Computed values

At the DFT-PBEsol level, AlIn3Ga6P10 (P1, No. 1) shows a reciprocal of the direction-averaged inverse hole effective mass of 0.237 m₀ and an alloy formation enthalpy from the Imm2 parent compounds In2Ga3P5 and Al2Ga3P5 of 0.197 meV atom⁻¹.
According to DFT-r2SCAN, ZnMg3S4 (Fmm2, No. 42) has a reciprocal of the direction-averaged inverse hole effective mass of 0.645 m₀.
At the TPSS level, AgBC4P4 (P-43m, No. 215) (remark: doubtful) shows a reciprocal of the direction-averaged inverse hole effective mass of 2.439 m₀.
At the HSE12 level, Mg3HfTiMnN6 (C2, No. 5) shows a reciprocal of the direction-averaged inverse hole effective mass of 0.501 m₀ and a largest local spin magnetic moment μ_spin of 3.257 μB.
According to DFT-PBEsol, Ag3VSe4 (P-43m, No. 215) has a reciprocal of the direction-averaged inverse hole effective mass of 0.564 m₀ and a highest phonon frequency at q = 0 for the cell used in the calculation of 303.0 1/cm.
At the DFT-r2SCAN level, Ba2Pd2SeS3 (Pm) (remark: doubtful) shows a reciprocal of the direction-averaged inverse hole effective mass of 1.288 m₀.
At the DFT (LDA) level, SrZn2F6 (C2/m) (remark: doubtful) shows a reciprocal of the direction-averaged inverse hole effective mass of 7.001 m₀.
At the SCAN level, NaBeP (P-6m2, No. 187) (remark: doubtful) shows a reciprocal of the direction-averaged inverse hole effective mass of 0.611 m₀.